Calculated properties

Compound & Space group & Method & Electronic permittivity by r2SCAN \\
\hline
tetragonal NaErF₄ & #141 & r2SCAN & 2.18 \\
cubic Ag₃PO₄ & #218 & r2SCAN & 4.05 \\
orthorhombic CaPt₃O₆ & #65 & r2SCAN & 10.99 \\
MgCd4O5 & I4/m & r2SCAN & 5.17 \\